Computed values

Sn₃Ge₂CPb₂ (space group R3m, rhombohedral) / rev-vdW-DF2 (remark: doubtful: the cell and its end members may not have kept one structure) / enthalpy of mixing ΔH_mix from the R3m end members Sn₃Ge₃Pb₂ and Sn₃C₃Pb₂: 151.3 meV atom⁻¹
ordered Sn₁.₅Ge₀.₅CPb (space group R3m, rhombohedral) / PET-MAD-S 1.6 (machine-learned potential) (remark: doubtful: the cell and its end members may not have kept one structure) / enthalpy of mixing ΔH_mix from the R3m end members Sn₃Ge₃Pb₂ and Sn₃C₃Pb₂: 168.4 meV atom⁻¹